DFT results

Q: What does PBEsol+SOC give for an Au_{Sn} center in alpha-PbO2-type stannic oxide (dopant: Au, 12.5%)?
A: The total spin moment per cell is 0.988 μB, the maximum spin magnetic moment on a single atom is 0.384 μB and the largest magnitude of the atomic orbital moment μL is 0.176 μB.

Q: What does DFT (r2SCAN) give for AgNi5Se8 (I-4m2)?
A: The unit-cell parameter a is 7.168 Å and the c-axis lattice parameter is 10.14 Å.

Task: estimate the hybrid DFT (HSE06) result for a TaRuCoGa(1 1 0) slab (F-43m, #216) (slab thickness = 8.5 Å) (remark: doubtful).
Answer: work function φ 4.43 eV

Q: What does DFT (r2SCAN) give for BaNb4O6 (P4/mmm, #123)?
A: The unit-cell parameter a is 4.192 Å and the c-axis lattice parameter is 8.216 Å.
As measured, it has a = 4.182, c = 8.213 Å (X-ray diffraction).